DFT results

Compound  Symmetry  Case  Functional  Remark  Result
RuCo2Cu  C2/m  +3.6% uniaxial strain along [010], other dimensions held  DFT-PBEsol  not the ground state; doubtful  strain energy 15.82 meV atom⁻¹
hexagonal ZnTe  P6₃mc, no. 186  (0001)-plane biaxial strain: +2.4%, cell clamped out of plane  DFT-PBE  -  strain energy 10.10 meV atom⁻¹; half-trace of the in-plane stress tensor (compression negative) 2.259 GPa
SiO₂  P6₄22, no. 181  uniaxially strained by +1% along [11-20], zero transverse strain  Tersoff (force field)  -  strain energy 0.679 meV atom⁻¹; uniaxial normal stress (compression negative) 1.526 GPa
Mg₂SnGeO₆  Cm, no. 8  -1.5% biaxial strain parallel to (100)  rigid-ion Morse (force field)  -  strain energy 3.443 meV atom⁻¹; half-trace of the in-plane stress tensor (compression negative) -3.119 GPa
Hf₂ZrTiO₈  P2, no. 3  +0.8% axial strain in the [001] direction  SevenNet-l3i5 (machine-learned potential)  -  strain energy 0.241 meV atom⁻¹; uniaxial normal stress (compression negative) 0.712 GPa
RbLaS₂  R-3m, no. 166  uniaxially strained by +1.6% along [0001], zero transverse strain  MACE-MPA-0+D3(BJ) (machine-learned potential)  -  strain energy 1.481 meV atom⁻¹; uniaxial normal stress (compression negative) 0.973 GPa
Pd₄Au₃Ag  C2/m, no. 12  +3% biaxial strain parallel to (100)  DFT-PBE  doubtful  strain energy 13.19 meV atom⁻¹
Ge₃Si₃N₈  C2, no. 5  -1.2% biaxial strain parallel to (010)  DFT-PBE  -  strain energy 3.008 meV atom⁻¹; half-trace of the in-plane stress tensor (compression negative) -3.674 GPa
ZrTi3O8  C222  +2.4% biaxial strain in the (100) plane  GFN1-xTB (tight binding)  -  strain energy 7.265 meV atom⁻¹; half-trace of the in-plane stress tensor (compression negative) 4.370 GPa
B2 CsCl  -  +1% biaxial strain parallel to (001)  revPBE  -  strain energy 0.896 meV atom⁻¹; half-trace of the in-plane stress tensor (compression negative) 0.374 GPa
cubic perovskite SrNbO₃  -  -1% axial strain in the [110] direction  DFT-PBE  -  strain energy 0.727 meV atom⁻¹; uniaxial normal stress (compression negative) -1.770 GPa
GeSi₂N₄  R3m, no. 160  +3% axial strain in the [0001] direction  PET-OMat-S (machine-learned potential)  -  strain energy 14.97 meV atom⁻¹; uniaxial normal stress (compression negative) 17.51 GPa
SnGeSi₂O₈  Pm, no. 6  -2% biaxial strain parallel to (001)  MACE-MPA-0 (machine-learned potential)  -  strain energy 9.283 meV atom⁻¹; half-trace of the in-plane stress tensor (compression negative) -7.896 GPa
trigonal Te  P3121  +1.5% biaxial strain in the (0001) plane  DFT (LDA)  -  strain energy 1.844 meV atom⁻¹; half-trace of the in-plane stress tensor (compression negative) 0.619 GPa
corundum-type Ga₂O₃  -  -1% axial strain in the [0001] direction  GFN1-xTB (tight binding)  -  strain energy 0.603 meV atom⁻¹; uniaxial normal stress (compression negative) -1.859 GPa
In2GaAl3N6  Cm  +3% shear strain between [100] and [010]  PET-OMat-S (machine-learned potential)  -  strain energy 2.903 meV atom⁻¹; tangential stress 2.489 GPa
NaBaZrBiO₆  F-43m, no. 216  (001)-plane biaxial strain: +2.4%, cell clamped out of plane  DFT-PBE  -  strain energy 15.81 meV atom⁻¹; half-trace of the in-plane stress tensor (compression negative) 6.925 GPa
Ir₂ZnSi₂  P-3m1, no. 164  +1.5% biaxial strain parallel to (0001)  PET-MAD-S 1.6 (machine-learned potential)  -  strain energy 4.514 meV atom⁻¹; half-trace of the in-plane stress tensor (compression negative) 3.221 GPa
InGaSb₂  P3m1, no. 156  -3.6% axial strain in the [11-20] direction  DFT-PBEsol  -  strain energy 9.307 meV atom⁻¹; uniaxial normal stress (compression negative) -2.600 GPa
CoCu2Al2  R3m  +1% biaxial strain in the (0001) plane  PET-OMat-S (machine-learned potential)  -  strain energy 1.788 meV atom⁻¹; half-trace of the in-plane stress tensor (compression negative) 2.129 GPa
KNbO3  Pm-3m  +2.25% biaxial strain in the (001) plane  AM05  -  strain energy 15.98 meV atom⁻¹; half-trace of the in-plane stress tensor (compression negative) 9.037 GPa
SnSi₆C₇  I-4m2, no. 119  +1% biaxial strain parallel to (001)  PET-OMat-S (machine-learned potential)  -  strain energy 2.607 meV atom⁻¹; half-trace of the in-plane stress tensor (compression negative) 3.676 GPa
CoNi₂Cu₂  R-3m, no. 166  -0.5% biaxial strain parallel to (10-10)  EAM (force field)  -  strain energy 0.482 meV atom⁻¹; half-trace of the in-plane stress tensor (compression negative) -1.363 GPa
TiAs  Fm-3m  -4.5% biaxial strain in the (001) plane  PET-OMat-S (machine-learned potential)  -  strain energy 75.94 meV atom⁻¹; half-trace of the in-plane stress tensor (compression negative) -17.28 GPa
ferroelectric LiNbO₃  R3c, no. 161  -1% axial strain in the [11-20] direction  PET-MAD-S 1.6+D3(BJ) (machine-learned potential)  -  strain energy 0.582 meV atom⁻¹; uniaxial normal stress (compression negative) -1.777 GPa
Ti₄C₃N  R-3m, no. 166  -1% biaxial strain parallel to (0001)  CHGNet 0.3.0 (machine-learned potential)  -  strain energy 2.411 meV atom⁻¹; half-trace of the in-plane stress tensor (compression negative) -3.716 GPa
LaCuOSe  P4/nmm, no. 129  -1% biaxial strain parallel to (001)  DFT-PBE  -  strain energy 1.736 meV atom⁻¹; half-trace of the in-plane stress tensor (compression negative) -1.461 GPa
Sb₂Se₃  Pnma, no. 62  +2.25% biaxial strain parallel to (100)  PET-OMat-S+D3(BJ) (machine-learned potential)  -  strain energy 6.177 meV atom⁻¹; half-trace of the in-plane stress tensor (compression negative) 1.588 GPa
TiSnS4  Imma  +2% uniaxial strain along [100]  DFT-PBE  -  strain energy 2.010 meV atom⁻¹; uniaxial normal stress (compression negative) 1.497 GPa
bcc W  -  +1% biaxial strain parallel to (001)  spline MEAM (force field)  -  strain energy 5.564 meV atom⁻¹; half-trace of the in-plane stress tensor (compression negative) 5.396 GPa
Hf₃ZrO₈  Amm2, no. 38  +0.75% biaxial strain parallel to (001)  SevenNet-0+D3(BJ) (machine-learned potential)  -  strain energy 2.142 meV atom⁻¹; half-trace of the in-plane stress tensor (compression negative) 4.079 GPa
Ga₂AlAsSb₂  P3m1, no. 156  (0001)-plane biaxial strain: +1.5%, cell clamped out of plane  DFT-r2SCAN  -  strain energy 5.247 meV atom⁻¹; half-trace of the in-plane stress tensor (compression negative) 2.003 GPa